formula & theory & log₁₀[ρ$_{c}$/(Ω cm²)] \\
\hline
substitutional Sb on Si site 1 of plane 4, with 4 Si nearest neighbors, in sample 11 of an amorphous Ti$_{0.50}$Si$_{0.50}$ contact to Si & a tunnelling model on r2SCAN (VASP, relaxed) & -9.47 \\
As-for-Si substitution at plane 5, site 3 (4-fold coordinated by Si) in wide sample 2 of the a-Ti$_{0.50}$Si$_{0.50}$-on-Si contact & a tunnelling model on r2SCAN (VASP, relaxed) & -9.49 \\